When LaMg16Al12 (R3m) is calculated with DFT-r2SCAN, the average Bader volume of La is 24.8 Å³, the average Bader volume of Mg is 8.6 Å³ and the average Bader volume of Al is 35.4 Å³.
We ran r2SCAN+rVV10 on triclinic C₁₆H₁₀AgClN₄O₆ (P1̄) and found that its average Bader volume of Ag is 22.6 Å³, its average Bader volume of C is 10.0 Å³, its average Bader volume of O is 16.7 Å³, its average Bader volume of N is 16.9 Å³, its average Bader volume of H is 5.0 Å³ and its average Bader volume of Cl is 5.5 Å³.
We ran DFT-r2SCAN on tetragonal HfZrMoPd (P4mm) and found that its average Bader volume of Hf is 14.7 Å³, its average Bader volume of Zr is 14.7 Å³, its average Bader volume of Mo is 21.5 Å³ and its average Bader volume of Pd is 22.3 Å³.
When rhombohedral GdGaO₃ (R3̄c) is calculated with DFT-r2SCAN, the average Bader volume of Gd is 14.2 Å³, the average Bader volume of Ga is 6.6 Å³ and the average Bader volume of O is 11.7 Å³.
When orthorhombic Cr₅Rh₆Ga (Immm) is calculated with DFT-r2SCAN, the average Bader volume of Cr is 10.3 Å³, the average Bader volume of Rh is 16.7 Å³ and the average Bader volume of Ga is 11.3 Å³.
We ran DFT-r2SCAN on tetragonal CaPt₂GaAl (I4̄m2) and found that its average Bader volume of Ca is 13.5 Å³, its average Bader volume of Pt is 29.8 Å³, its average Bader volume of Ga is 14.2 Å³ and its average Bader volume of Al is 6.9 Å³.
When tetragonal Ba₂ZrSe₄ (I4/mmm) is calculated with r2SCAN+rVV10, the average Bader volume of Ba is 29.1 Å³, the average Bader volume of Zr is 12.7 Å³ and the average Bader volume of Se is 37.0 Å³.
When WP2 (Cmc21) is calculated with DFT-r2SCAN, the average Bader volume of W is 13.6 Å³ and the average Bader volume of P is 15.4 Å³.